Simulation summary

DFT-LDA gives a neutral vacant In site (Va_In) (site 2 of 2) in ordered In0.75Al0.25Sb (Amm2) (32-site supercell) a calculated energy gap between occupied and unoccupied states of 0.000 eV.
hybrid DFT (HSE06) predicts that a 2D form of NbSe4Zr has a calculated energy gap between occupied and unoccupied states of 0.000 eV.
RS-DDH predicts that Ag substituting for vanadium (Ag_V) in zircon gadolinium orthovanadate (site fraction 1/6) has a calculated energy gap between occupied and unoccupied states of 2.041 eV, a total spin moment per cell of 44 μB and a highest spin moment of any atom of 6.943 μB.
hybrid DFT (HSE06) predicts that Sb substituting for Ge (Sb_Ge) in clinopyroxene manganese metagermanate (site fraction 1/8) (remark: not the ground state) has a calculated energy gap between occupied and unoccupied states of 1.395 eV, a total spin moment per cell of 39 μB and a highest spin moment of any atom of 4.395 μB.
DD-RSH-CAM gives Sb substituting for S (Sb_S) in sulfuric anhydride (P2_1/c) (25% Sb substitution) a calculated energy gap between occupied and unoccupied states of 6.800 eV, a total spin moment per cell of 1 μB and a highest spin moment of any atom of 0.835 μB.
DFT (PBEsol) gives Se substituting for S (next to 5 Pb and 1 Sn) in Pb6SnS7 (R-3) (7.14% Se) a calculated energy gap between occupied and unoccupied states of 0.028 eV.
hybrid DFT (HSE06) gives Ir substituting for Pd (Ir_Pd) (6-fold site) in Pd2Se3Tl (P-3m1) (site fraction 1/12) a calculated energy gap between occupied and unoccupied states of 0.000 eV.
DFT (r2SCAN) gives a neutral vacant Si site (Va_Si) (site 1 of 8) in GeSi2 (Pm) (24-site supercell) a calculated energy gap between occupied and unoccupied states of 0.000 eV.
DD-r²SCANH predicts that Zn substituting for vanadium (Zn_V) in MgO3V (Cmcm) (12.5% Zn substitution) has a calculated energy gap between occupied and unoccupied states of 2.451 eV, a total spin moment per cell of 5 μB and a highest spin moment of any atom of 0.810 μB.
r²SCANh gives Fe substituting for vanadium (Fe_V) in O7P2V (C2/c) (site fraction 1/4) a calculated energy gap between occupied and unoccupied states of 0.931 eV, a total spin moment per cell of 7 μB and a highest spin moment of any atom of 3.914 μB.
DFT (r2SCAN) predicts that a neutral vacant Al site (Va_Al) (site 3 of 3) in Al3In4P5Sb2 (Cm) (42-site supercell) has a calculated energy gap between occupied and unoccupied states of 0.000 eV.
optB88-vdW gives C substituting for Ge (C_Ge) (site 3 of 3) in ordered Sn0.125Ge0.75Si0.125 (I-4) (site fraction 1/24) a calculated energy gap between occupied and unoccupied states of 0.000 eV.
hybrid DFT (HSE06) gives F6HgRh (R-3) a calculated energy gap between occupied and unoccupied states of 2.050 eV and a highest spin moment of any atom of 0.693 μB.
DSH predicts that Si substituting for B (Si_B) in β-ytterbium orthoborate (site fraction 1/8) (remark: 4f levels left out; 4f moments left out) has a calculated energy gap between occupied and unoccupied states of 4.146 eV, a total spin moment per cell of 1 μB and a highest spin moment of any atom of 0.275 μB.
DFT (PBEsol) predicts that a neutral vacant Bi site (Va_Bi) (site 3 of 3) in Ba5Bi3O (Fmmm) (36-site supercell) (remark: doubtful: a missing or small moment may come from starting with too little spin, or none) has a calculated energy gap between occupied and unoccupied states of 0.000 eV.
DFT (PBEsol) predicts that a neutral vacant Mg site (Va_Mg) in ordered Mg0.25Hg0.75Te (Pmn2_1) (32-site supercell) has a calculated energy gap between occupied and unoccupied states of 0.000 eV.
DFT-LDA predicts that a neutral vacant Sb site (Va_Sb) in InSbTe2 (P4/mmm) (32-site supercell) has a calculated energy gap between occupied and unoccupied states of 0.000 eV.
hybrid DFT (HSE06) predicts that Ta2Nb4As3P3 (C2) has a calculated energy gap between occupied and unoccupied states of 0.000 eV.
hybrid DFT (HSE06) gives a neutral Sb vacancy (site 7 of 7) in In3Ga4Sb7 (P1) (28-atom cell) a calculated energy gap between occupied and unoccupied states of 0.000 eV.
PBE0-1/3 predicts that Ba2SrReO6 (R-3) has a calculated energy gap between occupied and unoccupied states of 2.888 eV and a highest spin moment of any atom of 0.551 μB.
GW (G0W0@HSE06) gives Cd substituting for Ta (Cd_Ta) (3-fold site) in hexagonal perovskite Ba5O15Ta4 (site fraction 1/4) a calculated energy gap between occupied and unoccupied states of 2.248 eV.
DD-r²SCANH predicts that Y substituting for Sn (Y_Sn) in ilmenite cadmium metastannate (site fraction 1/8) has a calculated energy gap between occupied and unoccupied states of 0.000 eV, a total spin moment per cell of 1 μB and a highest spin moment of any atom of 0.152 μB.
DFT (r2SCAN) gives Ir substituting for Pb (Ir_Pb) in pyrite-type lead(IV) oxide (site fraction 1/8) (remark: doubtful: the moment doesn't fit the electron count, so bands are partly filled on this k-mesh) a calculated energy gap between occupied and unoccupied states of 0.000 eV.
r²SCAN+SOC gives Ga substituting for Sn (Ga_Sn) (next to 1 Ge, 1 Si and 2 Sn) in Ge5Si6Sn3 (P1) (site fraction 1/6) a calculated energy gap between occupied and unoccupied states of 0.000 eV.
DFT (r2SCAN) predicts that Ni substituting for Ga in InGa2AlSb4 (P-42m) (1 in 8) has a calculated energy gap between occupied and unoccupied states of 0.000 eV.
DD-r²SCANH gives Ru substituting for Si (Ru_Si) in ilmenite-type magnesium metasilicate (site fraction 1/14) a calculated energy gap between occupied and unoccupied states of 4.703 eV, a total spin moment per cell of 2 μB and a highest spin moment of any atom of 1.674 μB.
TM predicts that Hg substituting for Al (Hg_Al) in Al2Ru (I4/mmm) (site fraction 1/18) has a calculated energy gap between occupied and unoccupied states of 0.000 eV.
hybrid DFT (HSE06) gives Fe substituting for Mn (Fe_Mn) in Cu2MnS4Zr (Fmm2) (site fraction 1/4) a calculated energy gap between occupied and unoccupied states of 2.229 eV, a total spin moment per cell of 1 μB and a highest spin moment of any atom of 4.336 μB.
hybrid DFT (HSE06) predicts that a neutral vacant Sb site (Va_Sb) (site 4 of 4) in ordered In0.875Al0.125Sb (Amm2) (32-site supercell) has a calculated energy gap between occupied and unoccupied states of 0.000 eV.
r²SCAN+rVV10 gives a neutral vacant Fe site (Va_Fe) in iron(III) oxybromide (P2/c) (24-site supercell) a calculated energy gap between occupied and unoccupied states of 0.000 eV.
DFT-LDA predicts that La substituting for Ba (La_Ba) in barium silicide (P4_332) (site fraction 1/8) has a calculated energy gap between occupied and unoccupied states of 0.000 eV.
LC-ωPBE gives Bi substituting for Mg (Bi_Mg) (next to 2 S and 2 Te) in Mg3S2Te4Zn3 (P1) (site fraction 1/9) a calculated energy gap between occupied and unoccupied states of 5.456 eV, a total spin moment per cell of 1 μB and a highest spin moment of any atom of 0.336 μB.